Computed values

Q³ α-cristobalite SiO2(101) surface (4.9 SiOH nm⁻²), band of the O-H stretch of weakly hydrogen-bonded OH bonded to Si (2 modes per cell) at the reacting site before the step Mo(CO)6 → Mo(CO)5* + CO, cell area 1.6 nm²
functional: r2SCAN+rVV10
avg. bond length (stretching bonds): 0.968 Å
Cartesian interatomic force constant along the bond: 47.1 eV/Å²
H···O hydrogen bond distance: 2.30 Å

(110)-oriented silicon with hydrogen surface termination outside the reaction site, band of the Si-H stretch of SiH2 bonded to two Si (2 modes per cell) at the reacting site before the step Si2H5* → SiH* + SiH4(g) (at two bonded surface atoms (Si-Si2H5 and Si-H)), cell area 1.3 nm²
functional: r2SCAN+rVV10
avg. bond length (stretching bonds): 1.487 Å
Cartesian interatomic force constant along the bond: 16.4 eV/Å²

β-Si3N4(0001) with 6.0 Si-H and 6.0 NH per nm², band of the N-H stretch of NH bonded to two Si (9 modes per cell), cell area 1.5 nm²
functional: rev-vdW-DF2
avg. bond length (stretching bonds): 1.022 Å